Calculated properties

crystal & symmetry & case & theory & area fraction of {001} facets in the Wulff shape [%] \\
\hline
Al$_{8}$LiNi$_{4}$ & I4/mmm & - & r2SCAN+rVV10 & 0.1 \\
K2BaNb2O7 & I4/mmm & - & r2SCAN+rVV10 & 58.3 \\
Cd$_{3}$HgTe$_{4}$ & P$\bar{4}$m2 & - & r2SCAN+rVV10 & 29.7 \\
BeN$_{4}$Si$_{2}$Zn & I$\bar{4}$ & - & r2SCAN+rVV10 & 0.0 \\
Ba$_{3}$Ir$_{2}$Zn$_{7}$ & I4/mmm & - & r²SCAN & 48 \\
Ga$_{2}$In$_{2}$K & I4/mmm & - & r2SCAN+rVV10 & 2.8 \\
Ti2Ag & I4/mmm & face: (0 0 1) & r²SCAN & 20 \\
BeTa$_{2}$ & I4/mcm & - & r2SCAN+rVV10 & 4.2 \\
As$_{3}$Ga$_{4}$Se & I$\bar{4}$2m & - & r2SCAN+rVV10 & 7.8 \\
CaLa$_{4}$N$_{4}$ & I4/m & face: (0 0 1) & r2SCAN+rVV10 & 3 \\
Sr3CdO & P4/mmm & - & r²SCAN & 8.9 \\
Ba2AgO2Br2 & I4/mmm & - & r2SCAN+rVV10 & 57.1 \\